First-principles data

We ran r2SCAN meta-GGA on Y3Ir2AuZn3 (space group P-62m) and found that its electrons per atom (filled shells, Zn 3d) is 10 and its band centre from the Fermi level (filled shells, Zn 3d) is -7.36 eV.